According to PBEsol, Na4MgSi2Se6 (C2) (-3% uniaxial strain along [100], other dimensions held) has an E(ε) − E(0) of 5.003 meV per atom and a σ_uniaxial (tensile > 0) of -2.085 GPa. At the PBEsol level, tetragonal Hf₃ZrO₈ (P4̄m2) (-1% isotropic strain within the (001) plane) shows an E(ε) − E(0) of 4.478 meV per atom and an average in-plane stress (tensile positive) of -6.267 GPa.